DFT results

formula, space group, functional, calculated bandgap energy [eV]
BiIn2O3F3, P21/c, G0W0 with spin-orbit coupling, 4.09
TiGaO3F, "P42/m, tetragonal", HSE06, 3.93
Si4B2O11, "C2/m, monoclinic", r2SCAN+rVV10, 6.36
ReMo2AuBi4O16, "P2, monoclinic", HSE06, 0.36
Hf3Lu2CaN6, "C2/m, monoclinic", r²SCAN, 0.00
In2C3N6, "R-3c, rhombohedral", HSE06, 3.39
Li4NaCs2SbTe2, "R3m, rhombohedral", HSE06+D3, 1.78
Eu3ClF6, "P63/m, hexagonal", HSE06, 0.00
Hf5Te2, "I4/mmm, tetragonal", r2SCAN+D4, 0.00
Sn2CoZr3Y3, "P-62m, hexagonal", r²SCAN, 0.00
ThCeO4, "P-3m1, trigonal", HSE06, 2.69
AlBeHgCuTe4, "P2221, orthorhombic", HSE06 with spin-orbit coupling, 1.52